Relaxed structures from a DFT study of interstitial H near the interface of SiO2 on GaN(1-100)

They can include metastable forms and reference structures, such as a clean host or a free molecule. Learned potentials proposed many of the starting structures, and made any amorphous part.

A periodic cell (Ga80H5N80O70Si35, charge -1), relaxed in r2SCAN:
270
Lattice="12.7344 0 0 0 10.3688 0 -0.7418 0.9081 25.2844" pbc="T T T"
N 10.897 4.714 0.408
Ga 10.911 2.74 0.595
N 4.578 4.854 0.622
Ga 1.396 8.054 0.609
N 10.855 9.901 0.649
N 1.468 10.044 0.595
Ga 1.408 2.805 0.685
N 7.715 4.621 0.69
N 1.4 4.758 0.662
Ga 10.936 7.947 0.655
Ga 7.744 8.028 0.69
Ga 4.597 2.895 0.799
Ga 4.554 8.074 0.806
N 4.627 10.027 0.822
Ga 7.739 2.71 0.944
N 7.704 9.998 0.897
Ga 12.525 0.248 1.501
Ga 9.34 5.372 1.544
Ga 12.487 5.432 1.471
N 12.517 2.198 1.57
Ga 2.972 5.489 1.594
N 9.344 7.32 1.621
N 12.552 7.385 1.584
Ga 9.351 0.222 1.728
Ga 2.99 0.293 1.693
N 2.986 2.243 1.677
N 9.412 2.166 1.722
Ga 6.174 5.436 1.653
N 2.925 7.431 1.668
N 6.165 7.38 1.678
Ga 6.153 0.277 1.835
N 6.117 2.216 1.822
N 12.509 4.792 3.34
Ga 12.516 2.829 3.418
N 2.977 4.815 3.424
N 9.35 4.779 3.408
Ga 12.535 8.013 3.426
N 12.533 9.977 3.37
Ga 9.38 2.827 3.524
Ga 2.969 2.86 3.505
N 6.157 4.807 3.486
Ga 2.945 8.032 3.502
Ga 6.163 8.005 3.523
Ga 9.354 7.976 3.466
N 9.356 9.934 3.522
N 2.97 9.988 3.493
Ga 6.153 2.858 3.601
N 6.153 9.953 3.601
Ga 1.359 5.432 4.337
Ga 10.948 5.422 4.343
Ga 10.969 0.229 4.386
Ga 1.357 0.256 4.376
N 1.361 2.21 4.375
N 4.544 2.205 4.443
N 7.777 2.189 4.432
N 10.969 2.185 4.408
Ga 4.551 5.446 4.401
Ga 7.773 5.425 4.39
N 1.361 7.384 4.404
N 4.545 7.391 4.415
N 7.766 7.369 4.413
N 10.96 7.373 4.379
Ga 7.774 0.231 4.453
Ga 4.545 0.251 4.457
Ga 1.358 2.832 6.232
N 1.372 4.789 6.173
N 4.564 4.794 6.229
N 7.764 4.782 6.222
N 10.938 4.782 6.18
Ga 1.375 8.023 6.248
Ga 10.959 8.013 6.231
N 1.372 9.977 6.207
N 10.957 9.966 6.218
Ga 4.559 2.84 6.266
Ga 7.768 2.829 6.263
Ga 10.956 2.825 6.251
Ga 4.549 8.014 6.267
Ga 7.762 8.006 6.259
N 4.551 9.964 6.263
N 7.761 9.956 6.266
N 2.964 2.19 7.123
Ga 2.952 5.421 7.138
Ga 12.523 5.432 7.124
N 9.369 7.361 7.143
N -0.209 2.2 7.177
N 6.166 2.19 7.152
N 9.351 2.184 7.156
Ga 6.168 5.422 7.151
Ga 9.365 5.409 7.152
N -0.197 7.383 7.178
N 2.957 7.374 7.188
N 6.151 7.372 7.162
Ga -0.201 10.617 7.172
Ga 2.954 10.606 7.162
Ga 6.154 10.602 7.161
Ga 9.366 10.599 7.156
N -0.213 4.823 8.938
Ga 2.973 2.812 8.96
Ga 6.169 2.833 8.991
Ga 9.336 2.808 9.006
N 2.959 4.777 8.964
N 6.173 4.786 8.984
N 9.359 4.766 8.987
Ga -0.177 7.994 9.046
Ga 6.145 8.005 9.009
Ga 9.37 7.994 8.982
N -0.199 9.934 8.98
N 2.977 9.939 8.973
N 9.343 9.938 8.972
N 6.15 9.954 8.977
Ga -0.215 2.845 9.074
Ga 2.963 8.005 9.054
N 1.432 2.097 9.816
N 10.88 2.117 9.883
N 4.579 2.175 9.858
N 7.734 2.2 9.938
Ga 1.368 5.44 9.915
Ga 4.558 5.426 9.878
Ga 7.776 5.391 9.934
N 7.764 7.344 9.859
N 10.952 7.35 9.938
Ga 1.394 10.541 9.929
Ga 4.554 10.585 9.902
Ga 7.744 10.615 9.869
Ga 10.943 10.565 9.899
Ga 10.944 5.393 9.954
N 4.555 7.378 9.984
N 1.405 7.387 10.062
H -0.207 3.522 10.857
Ga 1.269 2.888 11.585
Ga 7.776 8.035 11.643
Ga 4.531 2.837 11.66
Ga 11.06 2.859 11.704
N 4.576 4.795 11.679
N 1.423 4.897 11.747
N 10.957 9.91 11.717
N 4.535 9.962 11.723
N 7.731 9.979 11.67
Ga 7.744 2.825 11.804
N 7.784 4.769 11.79
N 10.864 4.833 11.824
Ga 10.956 7.971 11.768
N 1.397 9.886 11.751
Ga 4.578 8.029 11.852
Ga 1.418 7.974 12.013
N 2.91 2.242 12.498
N 9.387 2.155 12.595
Ga 6.154 5.37 12.645
N 6.255 7.332 12.616
Ga 9.353 10.595 12.577
N -0.153 2.025 12.689
N 6.1 2.142 12.707
Ga -0.208 5.337 12.732
Ga 3.014 5.42 12.676
N 9.311 7.426 12.655
Ga -0.192 10.484 12.704
Ga 2.944 10.63 12.701
Ga 6.14 10.552 12.654
Ga 9.328 5.444 12.815
N -0.243 7.296 12.913
N 3.126 7.379 13.133
H 9.432 2.438 13.576
Si 2.89 2.861 14.147
O -0.2 4.282 14.226
O 6.002 4.408 14.185
O 2.914 4.45 14.178
O 6.095 9.545 14.184
O 9.183 9.79 14.184
H 2.891 10.288 14.179
Si 0.046 2.698 14.265
Si 5.763 2.833 14.308
Si 6.38 7.974 14.257
Si 9.223 8.194 14.252
O -0.203 9.572 14.295
Si 12.152 8.037 14.514
O 9.418 5.047 14.603
O 1.531 2.303 14.83
O 4.28 2.338 14.79
Si 3.647 7.491 14.895
O 7.836 7.624 14.904
O 10.601 7.744 14.947
O 5.227 7.093 14.974
O 11.665 1.898 15.125
O 6.682 2.153 15.422
O 3.691 8.928 15.701
O 0.153 7.335 15.769
O 2.864 6.463 15.868
Si 9.33 4.728 16.169
Si 11.361 2.329 16.635
O 10.352 3.555 16.612
O 7.874 4.155 16.552
Si 7.259 2.704 16.817
O 8.25 1.494 17.155
O 0.013 2.799 17.309
O 9.6 5.897 17.256
Si 3.9 9.177 17.3
Si 0.099 7.584 17.377
O 10.787 1.077 17.486
Si 2.792 6.428 17.495
O 0.409 9.165 17.556
O 2.802 10.312 17.676
O 1.25 6.598 17.96
O 3.633 7.725 17.993
O 5.292 9.648 18.016
O 6.264 2.927 18.056
Si 9.351 1.109 18.228
O 3.415 5.104 18.184
O 11.485 7.304 18.206
Si 1.428 10.002 18.475
Si 10.116 6.555 18.628
Si 0.415 2.529 18.843
O 9.018 10.055 18.841
O 0.79 0.98 19.054
O 1.632 3.477 19.182
O 8.942 7.533 19.152
O 9.378 2.271 19.362
O 4.134 2.794 19.388
Si 3.102 4.026 19.362
Si 5.723 2.562 19.52
Si 5.626 9.858 19.615
O 1.807 9.025 19.683
O 11.937 2.945 19.806
O 6.041 1.028 19.876
O 10.431 5.609 19.934
Si 8.548 8.915 19.863
O 6.931 8.987 20.068
Si 10.571 2.408 20.454
O 4.3 9.563 20.524
O 6.37 3.457 20.718
O 3.163 4.665 20.836
Si 2.899 8.779 20.826
O 3.281 7.229 20.883
O 10.861 0.917 20.974
O 8.161 5.356 21.158
O 5.484 5.872 21.221
O 9.412 9.095 21.241
Si 9.761 5.098 21.327
O 10.071 3.515 21.512
Si 6.682 4.816 21.531
Si 3.883 5.909 21.525
O 12.056 8.995 21.777
Si 10.705 9.913 21.808
O 2.062 9.146 22.149
O 10.357 5.789 22.702
Si 0.582 9.298 22.791
O 3.482 5.828 23.103
O 0.323 10.888 23.108
O 6.683 4.689 23.155
O 10.541 10.426 23.326
O 2.637 0.905 23.838
O 8.221 11.059 23.818
O 8.271 6.604 23.93
O 5.437 11.094 23.882
Si 9.877 6.478 24.1
O 5.635 6.837 24.124
Si 6.897 5.86 24.245
O 0.545 8.439 24.156
Si 9.754 1.046 24.292
Si 1.102 1.301 24.259
O 10.104 2.61 24.362
O 0.793 2.865 24.361
Si 4.044 6.647 24.366
O 10.431 7.942 24.365
Si 6.871 1.188 24.542
Si 4.037 1.319 24.498
O 4.081 2.915 24.537
O 3.486 8.13 24.514
H 7.055 8.742 24.466
O 6.969 2.761 24.658
H 0.69 6.006 24.981

A periodic cell (Ga80H5N80O70Si35, charge +1), relaxed in r2SCAN:
270
Lattice="12.7344 0 0 0 10.3688 0 -0.7418 0.9081 25.2844" pbc="T T T"
N 10.886 4.705 0.408
Ga 10.902 2.732 0.576
N 4.57 4.847 0.622
Ga 10.929 7.938 0.628
Ga 1.39 8.047 0.597
N 10.85 9.892 0.63
N 1.463 10.036 0.587
Ga 1.401 2.799 0.666
N 7.705 4.617 0.686
N 1.392 4.752 0.654
Ga 7.735 8.022 0.665
Ga 4.592 2.889 0.787
Ga 4.549 8.069 0.789
N 4.622 10.022 0.814
Ga 7.73 2.704 0.927
N 7.697 9.989 0.886
Ga 12.518 0.242 1.475
Ga 9.33 5.367 1.528
Ga 12.476 5.427 1.45
N 12.509 2.191 1.558
Ga 6.167 5.433 1.639
Ga 2.963 5.485 1.578
N 9.335 7.315 1.603
N 12.542 7.378 1.572
Ga 9.345 0.215 1.703
Ga 2.985 0.288 1.674
N 2.979 2.238 1.668
N 9.403 2.159 1.712
N 2.919 7.426 1.66
N 6.161 7.376 1.667
Ga 6.149 0.272 1.819
N 6.111 2.211 1.82
N 12.499 4.789 3.334
Ga 12.507 2.827 3.394
N 2.968 4.815 3.422
N 9.339 4.778 3.405
Ga 9.339 7.976 3.435
Ga 12.523 8.012 3.399
N 12.523 9.976 3.36
Ga 9.368 2.826 3.503
Ga 2.965 2.86 3.484
N 6.152 4.807 3.483
Ga 2.941 8.031 3.48
Ga 6.162 8.007 3.498
N 9.347 9.933 3.511
N 2.965 9.988 3.487
Ga 6.149 2.858 3.59
N 6.15 9.955 3.598
Ga 1.349 0.255 4.348
Ga 1.347 5.433 4.314
Ga 10.937 5.422 4.32
Ga 7.77 0.234 4.439
Ga 10.958 0.23 4.358
Ga 4.54 0.256 4.436
N 1.353 2.21 4.365
N 4.535 2.209 4.445
N 7.773 2.193 4.441
N 10.959 2.185 4.398
Ga 4.546 5.448 4.379
Ga 7.765 5.428 4.376
N 1.351 7.384 4.386
N 4.545 7.393 4.398
N 7.76 7.373 4.413
N 10.943 7.371 4.357
Ga 1.359 2.842 6.196
Ga 10.934 2.834 6.217
N 1.359 4.797 6.176
N 4.561 4.802 6.224
N 7.756 4.795 6.227
N 10.923 4.788 6.181
Ga 1.364 8.022 6.208
Ga 4.559 8.028 6.224
Ga 7.753 8.019 6.246
Ga 10.928 8.016 6.183
N 1.364 9.978 6.201
N 10.943 9.97 6.211
Ga 7.765 2.841 6.258
Ga 4.554 2.851 6.254
N 4.547 9.978 6.261
N 7.759 9.97 6.272
N 2.948 2.204 7.132
N 12.516 2.197 7.143
Ga 2.952 5.434 7.105
Ga 6.16 5.439 7.139
Ga 9.351 5.43 7.139
Ga 12.504 5.422 7.111
N 2.964 7.388 7.141
N 12.506 7.376 7.129
Ga 2.946 10.623 7.133
Ga 6.15 10.62 7.146
Ga 9.362 10.614 7.149
Ga 12.523 10.617 7.13
N 6.16 2.208 7.161
N 9.355 2.2 7.181
N 6.143 7.391 7.17
N 9.36 7.384 7.156
Ga 2.962 2.836 8.949
Ga -0.259 8.034 8.933
Ga -0.23 2.824 8.965
Ga 9.342 2.848 9.011
Ga 6.165 2.863 8.98
N -0.241 4.78 8.966
N 2.957 4.793 8.95
N 6.161 4.817 8.993
N 9.348 4.8 8.993
Ga 3.005 8.05 8.954
Ga 6.142 8.034 9.003
Ga 9.358 8.028 8.984
N -0.213 9.975 8.981
N 2.965 9.986 8.977
N 6.146 9.983 8.979
N 9.356 9.984 8.998
Ga 1.357 5.415 9.848
N 1.371 7.359 9.76
N 1.371 2.167 9.861
N 4.566 2.212 9.87
N 10.931 2.206 9.946
Ga 7.764 5.426 9.927
Ga 10.925 5.421 9.939
Ga 4.545 5.463 9.868
N 7.758 7.38 9.875
Ga 1.383 10.557 9.924
Ga 4.558 10.622 9.892
Ga 7.736 10.647 9.866
Ga 10.947 10.62 9.91
N 7.739 2.234 9.951
N 4.526 7.418 9.993
N 10.956 7.381 9.956
H 1.338 7.733 10.704
Ga 1.39 2.9 11.619
Ga 4.562 2.899 11.659
N 1.358 4.877 11.692
N 4.541 4.863 11.69
Ga 7.776 8.06 11.657
N 4.545 10.002 11.722
N 7.724 10.006 11.671
Ga 7.715 2.872 11.805
Ga 10.938 2.876 11.771
N 7.781 4.815 11.796
N 10.898 4.818 11.803
Ga 10.986 8.008 11.784
N 1.405 9.922 11.784
N 10.971 9.963 11.759
Ga 4.567 8.076 11.858
N 2.96 2.279 12.527
N -0.147 2.173 12.604
N 9.34 2.183 12.64
N 6.236 7.377 12.634
Ga 9.32 10.625 12.575
N 6.093 2.185 12.721
Ga 6.144 5.421 12.653
Ga 2.956 5.472 12.66
N 9.34 7.467 12.681
Ga -0.198 10.603 12.663
Ga 6.149 10.591 12.67
Ga 3.01 10.699 12.694
Ga -0.216 5.346 12.751
Ga 9.332 5.473 12.819
N -0.274 7.263 13.005
Ga 1.418 8.368 12.951
N 3.109 7.421 13.283
H 9.361 2.443 13.629
H 2.881 10.231 14.148
Si 2.902 2.918 14.175
O 2.842 4.503 14.157
O 5.984 4.46 14.184
O 0.145 9.41 14.198
O 6.07 9.583 14.194
O 9.162 9.857 14.188
Si 0.053 2.743 14.255
Si 5.772 2.885 14.331
O -0.227 4.314 14.263
Si 6.379 8.017 14.282
Si 9.211 8.263 14.27
O 9.4 5.127 14.605
Si 12.13 7.974 14.61
O 1.533 2.313 14.791
O 4.282 2.41 14.823
O 7.84 7.68 14.912
O 11.732 1.791 15.033
O 5.283 7.094 15.029
Si 3.708 7.46 15.026
O 10.586 7.918 15.038
O 6.699 2.2 15.421
O 0.125 7.252 15.833
O 3.707 8.92 15.758
O 2.921 6.418 15.962
Si 9.337 4.691 16.156
O 10.284 3.405 16.383
Si 11.321 2.215 16.546
O 7.875 4.167 16.59
Si 7.25 2.711 16.854
O 8.198 1.464 17.17
O 10.729 0.949 17.345
O -0.086 2.755 17.274
O 9.749 5.787 17.266
Si 3.917 9.186 17.365
Si 0.126 7.539 17.456
O 0.468 9.119 17.532
Si 2.834 6.408 17.598
O 2.818 10.325 17.71
O 1.278 6.553 18.021
O 5.322 9.64 18.039
O 6.236 2.918 18.075
O 3.642 7.736 18.054
Si 9.342 1.05 18.189
O 3.485 5.099 18.268
O 11.507 7.3 18.274
Si 1.436 9.989 18.488
Si 10.145 6.51 18.655
Si 0.396 2.511 18.799
O 9.008 10.015 18.833
O 0.736 0.954 19.008
O 1.66 3.431 19.025
O 8.939 7.485 19.102
O 9.468 2.252 19.267
Si 3.099 3.979 19.391
O 4.138 2.757 19.458
Si 5.73 2.527 19.554
Si 5.649 9.823 19.648
O 1.808 9.024 19.703
O 11.978 2.946 19.825
O 6.065 0.994 19.896
Si 8.558 8.859 19.85
O 10.436 5.579 19.963
O 6.946 8.935 20.08
Si 10.597 2.381 20.428
O 4.313 9.515 20.535
O 6.404 3.406 20.74
Si 2.904 8.744 20.842
O 10.864 0.88 20.931
O 3.057 4.617 20.866
O 3.253 7.184 20.874
O 8.143 5.34 21.156
O 5.426 5.784 21.204
O 9.441 9.037 21.213
Si 9.738 5.055 21.339
O 10.039 3.464 21.482
Si 6.668 4.785 21.536
Si 3.83 5.853 21.529
O 12.068 8.971 21.766
Si 10.715 9.883 21.785
O 2.073 9.118 22.164
O 10.336 5.731 22.716
Si 0.585 9.274 22.79
O 3.453 5.803 23.112
O 0.32 10.865 23.101
O 6.676 4.682 23.159
O 10.532 10.416 23.295
O 2.632 0.899 23.829
O 8.214 11.047 23.804
O 8.261 6.608 23.933
O 5.43 11.084 23.871
Si 9.867 6.462 24.094
O 5.619 6.829 24.114
Si 1.096 1.29 24.243
Si 6.887 5.86 24.239
O 0.537 8.417 24.154
Si 9.749 1.036 24.266
O 10.1 2.6 24.348
O 0.782 2.853 24.349
O 10.435 7.922 24.35
Si 4.029 6.636 24.359
H 7.039 8.737 24.442
Si 6.865 1.179 24.526
Si 4.033 1.313 24.485
O 4.08 2.909 24.53
O 3.47 8.117 24.508
O 6.966 2.751 24.648
H 0.683 6.002 24.973

A periodic cell (Ga80H5N80O70Si35, net moment 1 μB), relaxed in r2SCAN:
270
Lattice="12.7344 0 0 0 10.3688 0 -0.7418 0.9081 25.2844" pbc="T T T"
N 10.897 4.709 0.41
Ga 10.91 2.736 0.59
N 4.577 4.846 0.625
Ga 10.937 7.941 0.648
Ga 1.397 8.048 0.606
N 10.856 9.895 0.644
N 1.468 10.037 0.597
Ga 1.409 2.799 0.682
N 7.716 4.616 0.693
N 1.4 4.752 0.665
Ga 7.743 8.022 0.69
Ga 4.598 2.888 0.799
Ga 4.554 8.066 0.803
N 4.627 10.02 0.825
Ga 7.737 2.704 0.942
N 7.703 9.991 0.9
Ga 12.525 0.242 1.493
Ga 9.341 5.368 1.54
Ga 12.486 5.428 1.465
N 12.516 2.192 1.57
Ga 6.174 5.431 1.65
Ga 2.972 5.485 1.591
N 9.346 7.316 1.623
N 12.552 7.38 1.586
Ga 9.352 0.216 1.721
Ga 2.99 0.287 1.69
N 2.986 2.237 1.68
N 9.411 2.16 1.722
N 2.924 7.426 1.672
N 6.165 7.375 1.682
Ga 6.153 0.272 1.835
N 6.117 2.211 1.829
N 12.509 4.789 3.344
Ga 12.515 2.827 3.411
N 2.976 4.813 3.43
N 9.351 4.777 3.413
Ga 12.535 8.011 3.421
N 12.532 9.975 3.371
Ga 9.377 2.825 3.518
Ga 2.971 2.858 3.5
N 6.157 4.805 3.49
Ga 2.945 8.029 3.5
Ga 6.163 8.003 3.52
Ga 9.354 7.974 3.462
N 9.355 9.931 3.523
N 2.97 9.986 3.497
Ga 6.153 2.856 3.603
N 6.153 9.951 3.607
Ga 1.357 5.432 4.333
Ga 10.948 5.422 4.339
Ga 10.968 0.226 4.378
Ga 1.356 0.253 4.369
N 1.36 2.208 4.376
N 7.779 2.189 4.443
N 10.967 2.183 4.408
Ga 4.551 5.446 4.398
Ga 7.773 5.425 4.387
N 1.359 7.383 4.41
N 4.544 7.391 4.422
N 7.767 7.369 4.418
N 10.961 7.372 4.385
Ga 7.774 0.23 4.451
Ga 4.544 0.25 4.455
N 4.542 2.205 4.453
Ga 1.365 2.837 6.216
Ga 10.945 2.83 6.235
N 1.369 4.792 6.184
N 4.563 4.797 6.236
N 7.765 4.786 6.229
N 10.939 4.786 6.191
Ga 1.375 8.021 6.246
Ga 10.957 8.012 6.229
N 1.371 9.976 6.21
N 10.954 9.965 6.22
Ga 4.557 2.844 6.269
Ga 7.769 2.832 6.266
Ga 4.55 8.019 6.264
Ga 7.762 8.011 6.256
N 4.549 9.969 6.271
N 7.762 9.962 6.274
N 2.955 2.196 7.14
Ga 2.954 5.432 7.134
Ga 6.168 5.428 7.149
Ga 9.361 5.42 7.149
Ga 12.522 5.433 7.126
N 6.166 2.196 7.161
N 9.359 2.192 7.176
N 12.523 2.193 7.156
N -0.196 7.383 7.196
N 2.956 7.384 7.198
N 6.151 7.378 7.167
N 9.369 7.371 7.153
Ga -0.203 10.606 7.157
Ga 2.951 10.611 7.16
Ga 6.154 10.607 7.161
Ga 9.367 10.605 7.155
Ga -0.22 2.828 8.989
Ga 2.968 2.833 8.963
Ga 6.169 2.84 8.991
Ga 9.341 2.829 9.016
N -0.217 4.808 8.969
N 2.958 4.792 8.969
N 6.173 4.793 8.99
N 9.355 4.781 8.993
Ga 6.146 8.015 9.006
Ga 9.371 8.013 8.984
N -0.202 9.958 8.988
N 2.963 9.964 8.986
N 6.148 9.964 8.983
N 9.352 9.965 8.986
Ga -0.178 8.012 9.053
Ga 2.962 8.022 9.055
N 1.391 2.151 9.847
N 4.571 2.184 9.864
N 7.742 2.209 9.95
N 10.918 2.175 9.93
Ga 4.561 5.439 9.876
Ga 7.771 5.404 9.935
Ga 10.927 5.417 9.947
Ga 1.38 5.462 9.905
N 7.767 7.356 9.861
N 10.954 7.367 9.95
Ga 1.385 10.564 9.936
Ga 4.554 10.593 9.907
Ga 7.741 10.622 9.874
Ga 10.946 10.593 9.909
N 4.553 7.388 9.983
N 1.404 7.402 10.077
H -0.2 3.734 10.844
Ga 1.362 2.863 11.631
Ga 7.775 8.035 11.646
Ga 4.55 2.844 11.663
N 4.568 4.801 11.68
N 1.385 4.859 11.731
N 10.951 9.942 11.727
N 4.533 9.961 11.728
N 7.725 9.979 11.674
Ga 7.718 2.833 11.812
Ga 10.957 2.84 11.774
N 7.787 4.775 11.796
N 10.891 4.81 11.814
Ga 4.578 8.027 11.849
Ga 10.957 7.997 11.776
N 1.39 9.921 11.762
Ga 1.417 8.003 12.02
N 2.944 2.23 12.519
N -0.161 2.108 12.64
N 9.344 2.147 12.64
N 6.253 7.334 12.615
Ga 9.331 10.583 12.594
N 6.092 2.141 12.718
Ga 3.006 5.42 12.672
Ga 6.151 5.378 12.653
N 9.319 7.423 12.656
Ga -0.199 10.524 12.702
Ga 6.137 10.548 12.665
Ga 2.96 10.615 12.72
Ga -0.212 5.37 12.762
Ga 9.329 5.444 12.823
N -0.242 7.319 12.915
N 3.109 7.374 13.12
H 9.373 2.423 13.624
Si 2.895 2.862 14.166
O -0.191 4.323 14.249
O 2.888 4.449 14.167
O 5.994 4.41 14.185
O 6.095 9.54 14.191
O 9.169 9.78 14.195
H 2.889 10.283 14.197
Si 0.038 2.74 14.258
Si 5.762 2.836 14.324
Si 6.375 7.968 14.262
Si 9.22 8.184 14.263
O -0.219 9.606 14.284
Si 12.152 8.067 14.524
O 9.456 5.031 14.596
O 1.515 2.297 14.799
O 4.278 2.35 14.816
Si 3.638 7.485 14.901
O 7.832 7.604 14.899
O 10.605 7.75 14.949
O 5.216 7.081 14.958
O 11.649 1.915 15.074
O 6.683 2.146 15.423
O 3.689 8.923 15.695
O 0.165 7.367 15.766
O 2.856 6.451 15.862
Si 9.354 4.713 16.17
O 7.894 4.136 16.524
Si 11.367 2.299 16.613
O 10.379 3.544 16.611
Si 7.272 2.693 16.82
O 8.257 1.475 17.136
O 9.61 5.886 17.249
O 0.036 2.734 17.271
Si 3.9 9.174 17.3
O 10.785 1.04 17.44
Si 0.099 7.591 17.384
Si 2.789 6.422 17.495
O 0.404 9.172 17.566
O 2.799 10.307 17.669
O 1.247 6.595 17.952
O 3.633 7.719 17.982
O 5.293 9.641 18.009
O 6.289 2.93 18.062
Si 9.358 1.081 18.208
O 3.421 5.101 18.176
O 11.48 7.302 18.197
Si 1.433 9.997 18.486
Si 10.118 6.546 18.628
Si 0.426 2.514 18.822
O 9.024 10.028 18.817
O 0.804 0.973 19.075
O 1.636 3.477 19.143
O 8.937 7.514 19.148
O 9.391 2.245 19.337
O 4.142 2.792 19.372
Si 3.106 4.019 19.352
Si 5.73 2.556 19.52
Si 5.629 9.85 19.612
O 1.818 9.008 19.68
O 11.933 2.944 19.76
O 6.044 1.02 19.866
O 10.437 5.6 19.931
Si 8.55 8.901 19.854
O 6.935 8.979 20.06
Si 10.582 2.396 20.431
O 4.304 9.553 20.52
O 6.372 3.44 20.724
O 3.157 4.654 20.828
Si 2.906 8.767 20.829
O 3.287 7.218 20.884
O 10.885 0.909 20.954
O 8.164 5.339 21.154
O 5.484 5.854 21.221
O 9.419 9.094 21.227
Si 9.764 5.083 21.322
O 10.081 3.499 21.492
Si 6.686 4.804 21.533
Si 3.883 5.893 21.524
O 12.059 8.985 21.775
Si 10.713 9.909 21.796
O 2.065 9.138 22.149
O 10.354 5.771 22.702
Si 0.584 9.287 22.79
O 3.483 5.812 23.103
O 0.322 10.877 23.11
O 6.69 4.683 23.158
O 10.538 10.427 23.312
O 2.636 0.896 23.841
O 8.219 11.051 23.82
O 8.272 6.604 23.935
O 5.435 11.082 23.885
Si 9.879 6.471 24.096
O 5.634 6.83 24.128
Si 6.899 5.856 24.245
O 0.547 8.429 24.156
Si 9.753 1.041 24.284
Si 1.101 1.293 24.257
O 10.101 2.606 24.361
O 0.792 2.857 24.362
Si 4.042 6.636 24.364
O 10.438 7.933 24.363
Si 6.869 1.179 24.542
Si 4.037 1.31 24.498
O 4.082 2.906 24.54
O 3.48 8.117 24.517
H 7.054 8.733 24.466
O 6.965 2.752 24.66
H 0.691 6 24.983
